Computed values

## wurtzite aluminium nitride [P6<sub>3</sub>mc], Sc-for-Al substitution paired with an Y-for-Al substitution (Sc<sub>Al</sub>–Y<sub>Al</sub>), charge -1, spin 1/2, about C1 symmetry, nucleus: N with 4 Al at 1.87 to 1.93 Å, 3.62 Å from the atom with the most spin
PBEsol on HSE06 geometries results
a<sub>iso</sub>(¹⁴N): 18.3 MHz
nitrogen-14 anisotropic hyperfine parameter (A∥ − a)/2: 0.66 MHz
N↑ − N↓ in the atom's Voronoi cell: 0.032 electrons